Calculated properties

When Va_Au (q = 0) (site 2 of 2) in Sr2Au3Bi in Fmmm, #69 (vs. pure elements, 36 atoms/cell) is calculated with DFT-PBEsol, the formation energy is 1.00 eV.
When Hf2AgCu in P4mm, #99 is calculated with GAM (remark: doubtful: it includes the strain energy of another functional's geometry), the formation energy is 0.01 eV per atom.
When AgSnSiSe4 in C2 is calculated with HSE12, the density of states within about 0.4 eV of the Fermi level is 0.348 states/eV per atom.
We ran DFT-HSE06 on KTlO2 in R-3m and found that its volume is 15.6 Å³ per atom.
When Mg_Bi (site 2 of 2) in Pd3Bi in Pmma, #51 (substituted fraction x = 1/8) is calculated with DFT-HSE06, the density of states within about 0.4 eV of the Fermi level is 0.359 states/eV per atom.
We ran DFT-r2SCAN on the (11-20) face of SrSnS3 in R-3, #148 (6.8 Å thin film) and found that its mean distance to the nearest neighbour is 2.532 Å, its distance between the film's outermost nuclei is 6.240 Å and its shortest distance between two atoms is 2.386 Å.
When Va_Sn (q = 0) (site 8 of 8) in Sn4SiGe3 in Pm, #6 (vs. pure elements, 32 atoms/cell) is calculated with DFT-r2SCAN (remark: doubtful: a label or description may not fit the structure that was computed), the formation energy is 0.99 eV.
We ran DFT-PBEsol on Va_F (q = 0) (2-fold site) in CsCOF3 in P21/c, #14 (supercell of 24 atoms) and found that its net spin moment of the cell is 1 μB and its largest spin moment on one atom is 0.207 μB.
We ran HISS on the (100) face of PtGaSi in P4/nmm, #129 (10.2 Å thin film) (remark: doubtful: it includes the strain energy of another functional's geometry) and found that its surface energy is 1.33 J/m².
When the (010) face of ScNiGe in Pnma, #62 (8.1 Å thin film) is calculated with PET-OMat-S (machine-learned potential), the surface energy is 1.54 J/m².
When the (11-20) surface of InGa2B2Sb5 in R3m (6.1 Å film) is calculated with optPBE-vdW, the calculated band gap is 0.00 eV.
We ran MACE-MPA-0 (machine-learned potential) on HfAuIn in P-6m2, #187 and found that its volume is 20.2 Å³ per atom.
We ran r²SCAN+D3(BJ) on Bi_Te (site 1 of 2) in SnPtS3Te in Cm, #8 (substituted fraction x = 1/4) and found that its substitution energy is 0.38 eV.
When Ge_In (site 4 of 5) in In7GaP6Sb2 in Cm, #8 (substituted fraction x = 1/14) is calculated with DFT (LDA) (remark: doubtful: it includes the strain energy of another functional's geometry), the substitution energy is 0.92 eV.
When Cu_i (q = 0) in NbCl3Br in C2/m, #12 (supercell of 30 atoms) is calculated with r²SCAN+D3(BJ)-ATM, the net spin moment of the cell is 1 μB and the largest spin moment on one atom is 0.332 μB.
We ran DFT-HSE06 on Zn_Cu in Rb2CuTaSe4 in P-1, #2 (substituted fraction x = 1/4) and found that its substitution energy is 0.96 eV.